{"compound": "hydroxylated α-cristobalite SiO2(101) (single silanols, 4.9 OH/nm²)", "system": "band of the umbrella of CH3 bonded to Ga (2 modes per cell) at the reacting site after the step O-SiMe3* + GaMe3 → O-GaMe2* + SiMe4 (earlier: SiMe3(NMe2) binds at O-H and loses NMe2 as HNMe2), 1.6 nm² cell", "method": "r²SCAN+rVV10", "remark": "not checked against measurements; the product may have lower forms", "infrared intensity (per cell, field normal to the surface) [km/mol]": 5.0}
{"compound": "bare Si(100), with buckled dimers (p(2×2))", "system": "band of the bend of CH bonded to two C and Hf (the 5th highest in wavenumber of 6 such; 2 modes per cell) at the reacting site after the step HfCp(NMe2)3 → Hf(C5H5)(NMe2)2* + NMe2*, 1.2 nm² cell", "method": "r²SCAN+rVV10", "remark": "not checked against measurements; the product may have lower forms", "infrared intensity (per cell, field normal to the surface) [km/mol]": 0.4}